Ca2BiF in P4/nmm by r2SCAN => hole mass (harmonic mean over directions) 0.347 m_e
ZrOsAs in #157, neutral C$_{i}$ center, 27 atoms per supercell by MS-PBEl => density of states within about 0.4 eV of the Fermi level 0.376 states/eV per atom
sodium carbide (NaC) in #71, (010) surface plane, 8.1-Å-thick slab by HSE06 => electron affinity 1.6 eV
Pt2ZnGe2 in P-3m1, (0001) surface, 10.3 Å film by PBEsol (remark: doubtful) => work function 4.7 eV
RuPdGeSi in Pmn21, Pb substituting for Si, 1 in 8 by TPSS (remark: doubtful: it includes the strain energy of another functional's geometry) => substitution energy 2.3 eV
Ba2GeO4 in I4/mmm, (001) surface, 12.9 Å film by MACE-MPA-0 (machine-learned potential) => surface energy 0.4 J/m2
Ga$_2$PAs in #11, (010) surface plane, 5.9-Å-thick slab by PET-OMAD-S (machine-learned potential) => surface energy 0.7 J/m2
Sr5Au2Ag in Fmmm, In substituting for Au, 1 in 8 by PBEsol => substitution energy 1.0 eV
CsKCdSn in #38, neutral K$_{Cs}$ center, 32 atoms per supercell by HSE06 => calculated widest gap near the Fermi level 0.477 eV, calculated gap between filled and empty levels 0.477 eV
Mn$_2$TiS$_4$ in #12, (010) surface plane, 8.2-Å-thick slab by HSE03 => net magnetic moment 1.4 μB/atom
Al$_4$P$_3$As in #38 by DD-PBE0 => calculated widest gap near the Fermi level 1.994 eV, calculated gap between filled and empty levels 1.994 eV
SnGe$_7$SeTe$_7$ in #1, neutral Se$_{Te}$ center (site 6 of 7), 32 atoms per supercell by TASK => calculated widest gap near the Fermi level 0.255 eV, calculated gap between filled and empty levels 0.255 eV
LiBaP in P-6m2, La substituting for Ba, 1 in 8 by r2SCAN => lattice constant a 4.384 Å, lattice constant c 4.469 Å, mean distance from the doped site to its 12 nearest neighbours 3.306 Å, change in volume per atom -2.483 %
LaY$_3$S$_6$ in #11, (010) surface plane, 7.9-Å-thick slab by HSE06 => calculated band gap 3.0 eV
ordered Rb₀.₅K₂.₅As in P3m1, #156, neutral K vacancy (next to 3 As, 3 K and 3 Rb), supercell of 24 atoms by HSE06 => calculated widest gap near the Fermi level 0.323 eV, calculated gap between filled and empty levels 0.000 eV, net spin moment of the cell 1 μB, largest spin moment on one atom 0.263 μB
Mn$_3$CrGa$_2$ in #38 by vdW-DF-cx => density of states within about 0.4 eV of the Fermi level 0.869 states/eV per atom
In$_4$PAs$_3$ in #6, Se$_{P}$ center, 1-in-4 replacement by HSE06 (remark: doubtful: it includes the strain energy of another functional's geometry) => substitution energy 0.3 eV
Ni$_5$Cu$_6$ in #12 by PBEsol => mean distance from Cu to its 12 nearest neighbours 2.487 Å
Cu$_2$Sn$_3$, (0001) thin film, thickness: approx. 8 Å by PBEsol => work function 4.1 eV
Cu3Si in P63/mmc, (0001) surface, 6.1 Å film by r2SCAN => surface energy 1.3 J/m2
SrCd$_6$Ag$_4$ in #187 by vdW-DF-C09 => calculated band gap 0.0 eV
Ta$_3$W$_3$Mo in #8, neutral Vac$_{Ta}$ center (site 3 of 3), 28 atoms per supercell by r2SCAN => density of states within about 0.4 eV of the Fermi level 0.682 states/eV per atom
MgBi$_2$F$_{12}$ in #2, two-dimensional crystal, 1L nanosheet by r2SCAN+D3(BJ) => cleavage energy 0.3 J/m2
TiTaW2 in P4mm, neutral W-on-Ti antisite, 32-atom cell, from the pure elements by PBEsol => formation energy -0.5 eV
ScGaMgO$_4$ in #160, Li$_{Mg}$ center, 1-in-4 replacement by BLYP => net spin moment of the cell 0.974 μB, largest spin moment on one atom 0.217 μB
SnZnTe2, neutral Te vacancy (next to 3 Zn) in a sheet, 36-atom cell by PBEsol (remark: doubtful) => ionization energy 4.8 eV
TaRh$_3$ in #166, (0001) surface plane, 11.0-Å-thick slab by r2SCAN+SOC => work function 4.9 eV
Na$_2$Li$_2$NpO$_5$ in #8, (010) surface plane, 6.7-Å-thick slab by r2SCAN => ionization energy 3.5 eV
HfSnS$_4$ in #15, two-dimensional crystal, 1L nanosheet by HSE06+D3 => cleavage energy 0.2 J/m2
BaSrCa2Cu2N2 in Amm2 by r2SCAN+D3(BJ)-ATM => formation energy -0.5 eV/atom
Ga$_4$AlN$_2$P$_3$, (11$\bar{2}$0) thin film, ~7 Å thick, indexed on the ordered crystal's axes, outermost P replaced by As by HSE06 => calculated smallest direct gap 1.971 eV
4H-tin disulfide, B$_{Sn}$ center, 1-in-8 replacement by r2SCAN => net spin moment of the cell 1 μB, largest spin moment on one atom 0.272 μB